First-principles data

- aqueous MoO2(OH)-OMoO2OH + H2PO4⁻ reaction (Mo–O cleavage, MoO3 cluster model), 3 further explicit waters, etchant at 1 mol/L, a path on which the metal first binds the new group: PBE0-D3(BJ)/SMD//B3LYP-D4 (remark: this method missed its lab check; the metal has fewer neighbors than in many solids, so may react far more easily than its film; the metal may hold too few waters; ωB97M-V's barriers on metals are below measured ones; forms with a further bridge, which can be much lower, were left out) effective activation Gibbs energy at 25 °C (maximum rise above the lowest preceding minimum, reactants included) 41.9 kJ mol⁻¹, base-10 logarithm of the per-bond Eyring rate in s⁻¹ at 25 °C and an etchant concentration of 1 mol L⁻¹ 5.4
- cleavage of the Si–O bond in Si(CH3)F2-OSiH3, a molecular model of low-k organosilicate glass, by aqueous H3PO4, 3 further explicit waters, etchant at 1 mol/L, associative path: ωB97M-V/C-PCM//B3LYP-D4 (remark: this method missed its lab check) effective activation Gibbs energy at 25 °C (maximum rise above the lowest preceding minimum, reactants included) 71.2 kJ mol⁻¹, base-10 logarithm of the per-bond Eyring rate in s⁻¹ at 25 °C and an etchant concentration of 1 mol L⁻¹ 0.3
- Ti-O bond-breaking step in wet etching of TiO2 (modeled by the Ti(OH)3-OTi(OH)3 cluster) by liquid water, 1 further explicit water, in pure water, hydrolysis: ωB97M-V/SMD//B3LYP-D4 (remark: this method missed its lab check; the metal has fewer neighbors than in many solids, so may react far more easily than its film; the metal may hold too few waters; ωB97M-V's barriers on metals are below measured ones; forms with a further bridge, which can be much lower, were left out) effective activation Gibbs energy at 25 °C (maximum rise above the lowest preceding minimum, reactants included) 43.7 kJ mol⁻¹, base-10 logarithm of the per-bond Eyring rate (s⁻¹) in neat water at 25 °C 5.1
- aqueous YCl2(H2O)-OY(OH)2(H2O) + H3PO4 reaction (Y–O cleavage, Y2O3 cluster model), 3 further explicit waters, etchant at 1 mol/L, an alternative to the lowest path found, a path on which the metal first binds the new group: ωB97M-V/SMD//B3LYP-D4 (remark: this method missed its lab check; the metal has fewer neighbors than in many solids, so may react far more easily than its film; the metal may hold too few waters; ωB97M-V's barriers on metals are below measured ones; forms with a further bridge, which can be much lower, were left out) effective activation Gibbs energy at 25 °C (maximum rise above the lowest preceding minimum, reactants included) 54.0 kJ mol⁻¹
- acidic Si–O hydrolysis (cluster: Si(OSiH3)F2-OSiH3, model for: SiO2, etchant: aq. H3O⁺), 1 further explicit water, etchant at 1 mol/L, an alternative to the lowest path found, associative path: r²SCAN-D4/SMD//B3LYP-D4 (remark: this method missed its lab check; with so few waters the barrier may be far off) effective activation Gibbs energy at 25 °C (maximum rise above the lowest preceding minimum, reactants included) 110.2 kJ mol⁻¹
- the aqueous cleavage of the Si-O bond of Si-OH at a corner of the cage Si4O6, whose other corners bear H (a cluster model of SiO2) by HF, 3 further explicit waters, etchant at 1 mol/L, associative path: LC-ωPBE-D3(BJ)/SMD//B3LYP-D4 (remark: this method missed its lab check) effective activation Gibbs energy at 25 °C (maximum rise above the lowest preceding minimum, reactants included) 46.4 kJ mol⁻¹, base-10 logarithm of the per-bond Eyring rate in s⁻¹ at 25 °C and an etchant concentration of 1 mol L⁻¹ 4.7
- Ge cluster model Ge(GeH3)3-GeH3 undergoing Ge-Ge oxidation by ClO⁻ in water, 3 further explicit waters, etchant at 1 mol/L, one-step oxidation: ωB97M-V/C-PCM//B3LYP-D4 (remark: this method missed its lab check; only the oxidant's O transfer was searched, and its Cl transfer may be much faster; ωB97M-V's barriers for Ge and SiGe are far above those from measured etch rates) effective activation Gibbs energy at 25 °C (maximum rise above the lowest preceding minimum, reactants included) 114.7 kJ mol⁻¹, base-10 logarithm of the per-bond Eyring rate in s⁻¹ at 25 °C and an etchant concentration of 1 mol L⁻¹ -7.3
- acidic H3O⁺-promoted hydrolysis of GeH(OH)2-GeH3 in water breaking the Ge-Ge bond (cluster model of Ge), 3 further explicit waters, etchant at 1 mol/L, an alternative to the lowest path found, associative path: LC-ωPBE-D3(BJ)/SMD//B3LYP-D4 (remark: this method missed its lab check; probably too high, as the hydronium must stay beside the bond; ωB97M-V's barriers for Ge and SiGe are far above those from measured etch rates) effective activation Gibbs energy at 25 °C (maximum rise above the lowest preceding minimum, reactants included) 210.0 kJ mol⁻¹
- Ge–Si bond scission in aqueous GeH2(OH)-SiH3, a molecular model of SiGe, by H2O with the aid of H3PO4, 3 further explicit waters, etchant at 1 mol/L, an alternative to the lowest path found, direct path with no adduct: ωB97M-V/C-PCM//B3LYP-D4 (remark: this method missed its lab check; ωB97M-V's barriers for Ge and SiGe are far above those from measured etch rates) effective activation Gibbs energy at 25 °C (maximum rise above the lowest preceding minimum, reactants included) 194.7 kJ mol⁻¹
- aqueous cleavage of the Ge-O bond of Ge(GeH3)(OH)2-OGeH3 (a cluster model of germanium's native oxide) by HF with H3O⁺, 3 further explicit waters, etchant at 1 mol/L, its parts already together, associative path: PBE0-D3(BJ)/SMD//B3LYP-D4 (remark: this method missed its lab check) effective activation Gibbs energy at 25 °C (maximum rise above the lowest preceding minimum, reactants included) 28.0 kJ mol⁻¹, log10 k (Eyring, per bond, k in s⁻¹, 25 °C, 1 M preassociated etchant) 7.9
- aqueous cleavage of the Si-Si bond of Si(OH)3-SiH2PH2 (a cluster model of phosphorus-doped silicon) by water, 3 further explicit waters, in pure water, an alternative to the lowest path found, associative path: ωB97M-V/SMD//B3LYP-D4 (remark: this method missed its lab check) effective activation Gibbs energy at 25 °C (maximum rise above the lowest preceding minimum, reactants included) 102.1 kJ mol⁻¹
- the aqueous oxidation of the Si-C bond of Si(OH)F2-CH3 (a cluster model of a low-k organosilicate) by HO2⁻, 3 further explicit waters, etchant at 1 mol/L, multistep oxidation: LC-ωPBE-D3(BJ)/SMD//B3LYP-D4 (remark: this method missed its lab check) effective activation Gibbs energy at 25 °C (maximum rise above the lowest preceding minimum, reactants included) 143.8 kJ mol⁻¹, base-10 logarithm of the per-bond Eyring rate in s⁻¹ at 25 °C and an etchant concentration of 1 mol L⁻¹ -12.4
- the aqueous cleavage of the Sn-O bond of Sn(OH)3-OGa(OH)2(H2O) (a cluster model of an oxide of In, Ga, Zn or Sn, such as IGZO or ITO) by water, 3 further explicit waters, in pure water, hydrolysis: r²SCAN-D4/SMD//B3LYP-D4 (remark: this method missed its lab check; the metal has fewer neighbors than in many solids, so may react far more easily than its film; the metal may hold too few waters; ωB97M-V's barriers on metals are below measured ones; forms with a further bridge, which can be much lower, were left out) effective activation Gibbs energy at 25 °C (maximum rise above the lowest preceding minimum, reactants included) 53.2 kJ mol⁻¹, base-10 logarithm of the per-bond Eyring rate (s⁻¹) in neat water at 25 °C 3.5
- aqueous-phase hydrolysis of the Si-C linkage by H3O⁺ in the Si(OH)3-CH3 cluster representing a low-κ organosilicate dielectric, 6 further explicit waters, etchant at 1 mol/L, dissociative path: LC-ωPBE-D3(BJ)/SMD//B3LYP-D4 (remark: this method missed its lab check; probably too high, as the hydronium must stay beside the bond) effective activation Gibbs energy at 25 °C (maximum rise above the lowest preceding minimum, reactants included) 175.7 kJ mol⁻¹, base-10 logarithm of the per-bond Eyring rate in s⁻¹ at 25 °C and an etchant concentration of 1 mol L⁻¹ -18.0
- acidic In–P hydrolysis (cluster: In(OH)2(H2O)-PH2, model for: InP, etchant: aq. H3O⁺), 2 further explicit waters, etchant at 1 mol/L, hydrolysis: r²SCAN-D4/SMD//B3LYP-D4 (remark: this method missed its lab check; the metal has fewer neighbors than in many solids, so may react far more easily than its film; the metal may hold too few waters; ωB97M-V's barriers on metals are below measured ones) effective activation Gibbs energy at 25 °C (maximum rise above the lowest preceding minimum, reactants included) 75.1 kJ mol⁻¹, base-10 logarithm of the per-bond Eyring rate in s⁻¹ at 25 °C and an etchant concentration of 1 mol L⁻¹ -0.4
- Zr-O bond-breaking step in wet etching of ZrO2 (modeled by the Zr(OH)3-OZr(OH)3 cluster) by liquid water, 4 further explicit waters, in pure water, hydrolysis: PBE0-D3(BJ)/SMD//B3LYP-D4 (remark: this method missed its lab check; the metal has fewer neighbors than in many solids, so may react far more easily than its film; the metal may hold too few waters; ωB97M-V's barriers on metals are below measured ones; forms with a further bridge, which can be much lower, were left out) effective activation Gibbs energy at 25 °C (maximum rise above the lowest preceding minimum, reactants included) 44.9 kJ mol⁻¹, base-10 logarithm of the per-bond Eyring rate (s⁻¹) in neat water at 25 °C 4.9